DFT results

Within r2SCAN, the Nb(Hf)-H(i) associate in monoclinic hafnium oxide in P2_1/c (charge +1, C1 symmetry, local vibrational mode: the 2nd highest of 2, a bend or wag of H across its bond to O) is found to have a mode frequency (harmonic) of 966 cm-1 and a harmonic frequency ω with an O atom 0.98 Å away from the defect's H labeled as ¹⁸O instead of ¹⁶O of 964 cm-1.
The band of the O-H stretch of weakly hydrogen-bonded OH bonded to Si (one mode per cell) at the reacting site after the step O-H* + SiHCl3 → O-SiHCl2* + HCl on amorphous SiO2 surface with 4.1 OH groups per nm² (cell area 1.5 nm²) was studied in rev-vdW-DF2 (remark: such values missed their lab check in r2SCAN+rVV10; one small patch, and a learned potential made the glass; the product may have lower forms), where its harmonic normal-mode frequency equals 3541 cm-1.